Computed values

DFT (r2SCAN) gives AgCu2F4 [#15] a B_0 of 60 GPa.
DFT (r2SCAN) predicts that Sr3Al2Si4 [#12] has a Sr 4d partial density of states at the Fermi level per eV per Sr atom of 0.053, an Al 3p partial density of states at the Fermi level per eV per Al atom of 0.010 and a Si 3p partial density of states at the Fermi level per eV per Si atom of 0.048.